| Compound | Space group | Case | Theory | CO adsorption energy at a metal or metalloid cation site [eV] | H2O adsorption energy at a metal or metalloid cation site [eV] | Cation-site adsorption energy of CO relative to that of H2O [eV] |
|---|---|---|---|---|---|---|
| alpha-Fe2O3 | R-3c | (0001) surface, on: cation | r2SCAN+U | -0.63 | -1.13 | 0.50 |